First-principles data

r2SCAN+SOC predicts that V3WRu2 (P4/mmm) has an average volume per atom of 14 Å³ per atom.
r2SCAN+D3(BJ)-ATM predicts that BaHfAs2O8 (C2/m) has an average volume per atom of 16 Å³ per atom.
r2SCAN gives Ba2H2AtCl (P4mm) an average volume per atom of 28 Å³ per atom.
r2SCAN gives BaAgO2 (Cmcm) an average volume per atom of 18 Å³ per atom.
HSE06 gives Zn3CdO4 (Pmmm) an average volume per atom of 11 Å³ per atom.
vdW-DF3-opt1 predicts that TaTiMn (Imma) has an average volume per atom of 15 Å³ per atom.
PET-OMat-S (machine-learned potential) gives In3GaP4 (P-4m2) an average volume per atom of 25 Å³ per atom.
HSE06 predicts that BaHBrCl (Pm) has an average volume per atom of 27 Å³ per atom.